First-principles data

- O vacancy near the interface of SiO2 on Si0.75Ge0.25(110) strained to Si, at a depth of 2.4 Å in amorphous SiO2 from interface 1, 2-fold coordinated by Si: HSE06 hybrid DFT (remark: one site in one model; one charge is only metastable; this method missed its lab check) Fermi level position above the Si0.75Ge0.25 VBM where the stable charge state changes between +1 and 0 -2.60 eV, EC − Et (+1/0, Si0.75Ge0.25) 3.49 eV, thermodynamic transition level ε(+1/0) relative to the valence band maximum of amorphous SiO2 1.22 eV, depth of the (+1/0) defect level below the conduction band edge of amorphous SiO2 6.25 eV